First-principles data

crystal & case & theory & remark & shortest Rh–Si bond length between adsorbate and surface [angstrom] & shortest Rh(adsorbate)–Rh(surface) bond length [angstrom] & shortest C–Rh bond length between adsorbate and surface [angstrom] & shortest Cl–Si bond length between adsorbate and surface [angstrom] & longest intra-adsorbate Rh-C bond length [angstrom] & longest intra-adsorbate C-O bond length [angstrom] \\
\hline
RhCl(CO)$_{2}$ adsorbed on Si-terminated MnP-type RhSi(011) (axes b < a < c) precovered with 7.6 Cl per nm² & in-plane cell area 1.58 nm² & rev-vdW-DF2 & the layer rearranges into a higher form than its reference, and a lower one may exist; an adsorbed state may be short-lived & 2.31 & 2.69 & 2.10 & 2.14 & 2.00 & 1.17 \\